Computed values

formula & space group & case & theory & remark & result \\
\hline
hexagonal Co4Th7Ge3Si6 & P-6 & - & r²SCAN & - & magnetization M 0.00 μB/atom \\
KPa2ScP4 & R-3m & (0001) surface, another cut & r²SCAN & - & γ_surf 0.81 J m-2 \\
tetragonal AlZnON & P41 & Be substituting for Al & r2SCAN, against HSE06's band edges & - & acceptor charge transition level referenced to the VBM 1.10 eV; deepest defect level measured from the nearest band edge 1.10 eV \\
rhombohedral Be3HgI6(12-32) surface & R-3 & - & r2SCAN+rVV10 & perhaps lowered by a distortion & γ_surf 0.18 J m-2 \\
monoclinic In32PtSb31 & Cm & - & r2SCAN+rVV10 & - & E_f -0.18 eV per atom \\
hexagonal Rh6SrSbAs3 & P-6m2 & - & DFT-LDA & - & modulus of rigidity 63 GPa; E 170 GPa \\
hexagonal Ir3Y & P63/mmc & - & r²SCAN & - & average volume per atom 17.5 A^3/atom \\
orthorhombic In2Sr3O5Cl2 & Cmc21 & - & r2SCAN+rVV10 & - & ρ 5.18 g cm⁻³; formation energy with respect to competing phases 36 meV atom⁻¹; cohesive energy of the solid 4.90 eV per atom \\